Computed values

monoclinic O$_{11}$Sr$_{4}$Zr$_{4}$ (Pm), (10$\bar{1}$) surface by r2SCAN (remark: may be polar) => specific surface energy 1.21 J/m²
ScW3B4 (Amm2), (013) surface by PBEsol => specific surface energy 3.10 J/m²
cubic I$_{3}$SbSr$_{3}$ (I4$_{1}$32), (310) surface by r2SCAN => specific surface energy 0.28 J/m²
monoclinic tantalum oxide triiodide (C2/m), (20$\bar{3}$) surface by r2SCAN+rVV10 => specific surface energy 0.16 J/m²
tetragonal CsLuO$_{2}$ (I$\bar{4}$2d), (101) surface by r2SCAN (remark: perhaps lowered by a distortion) => specific surface energy 0.84 J/m²
orthorhombic trizirconium tetranitride, (100) surface by r2SCAN => specific surface energy 1.59 J/m²
monoclinic Co$_{2}$PSi (P2$_{1}$/c), (101) surface, NM calculation by r2SCAN => specific surface energy 2.00 J/m²
tetragonal AgAu$_{2}$TaTe$_{4}$ (P$\bar{4}$2c), (112) surface by r2SCAN+rVV10 => specific surface energy 0.51 J/m²
tetragonal AlHfZn$_{2}$ (P4/mmm), (212) surface by r2SCAN => specific surface energy 2.00 J/m²
ZrIrAu (Cmcm), (110) surface by r2SCAN => specific surface energy 1.45 J/m²
Ca2Ag3SbO6 (C2/m), (100) surface by r2SCAN => specific surface energy 0.80 J/m²
ZrAuZn (P63/mmc), (10-13) surface by r2SCAN => specific surface energy 1.49 J/m²
rhombohedral Ga$_{2}$GeTe$_{4}$ (R$\bar{3}$m), (0001) surface by r2SCAN+rVV10 => specific surface energy 0.12 J/m²
triclinic La₈Sc₈SbAsSe₂₀Br₂(1 0 1̄) surface (P1, #1) by r2SCAN => specific surface energy 0.57 J/m²
monoclinic NbP$_{8}$Zr$_{3}$ (Pm), (001) surface by r2SCAN => specific surface energy 1.17 J/m²
hexagonal Au$_{7}$Hg (P$\bar{6}$m2), (0001) surface by r2SCAN => specific surface energy 0.74 J/m²